First-principles data

Sc2GaN3(10-10) slab in P-3m1, 10.8-Å-thick slab; GGA-PBEsol; VBM depth below vacuum 4.35 eV
zinc-blende SiGe(110) slab, H-passivated thin film, t = 5.9 Å; GGA-PBEsol; VBM depth below vacuum 4.67 eV
gallium(II) selenide, atomically thin sheet; GGA-PBEsol; VBM depth below vacuum 5.87 eV
YScInN3 in P3m1, (11-20) surface, 10.1 Å film; GGA-PBE; VBM depth below vacuum 3.67 eV
Ga2Al3Sb5(100) slab in C2, 9.7-Å-thick slab; r²SCAN+rVV10; VBM depth below vacuum 4.72 eV
LuTlPI in R3m, atomically thin sheet, 3 layers thick; GGA-PBEsol (remark: doubtful); VBM depth below vacuum 5.31 eV
chalcopyrite CuInS2 in I-42d, (110) surface, 3.9 Å film; PBE+D3; VBM depth below vacuum 5.42 eV [lab value: CuInS2 (I-42d): ionisation energy = 5.05 eV]
SnSi2Ge3(11-20) slab in P3m1, H-passivated thin film, t = 4.1 Å; GGA-PBEsol; VBM depth below vacuum 4.96 eV
W4Te3Se5, sheet; HSE06@PBE (remark: doubtful); VBM depth below vacuum 4.92 eV
Cd2ZnSe3 in I-4m2, (100) surface, 4.3 Å film; TPSS; VBM depth below vacuum 5.73 eV
CdGeBr4Cl2, atomically thin sheet; r²SCAN; VBM depth below vacuum 7.42 eV
PtSSe, sheet; GGA-PBEsol (remark: doubtful); VBM depth below vacuum 6.31 eV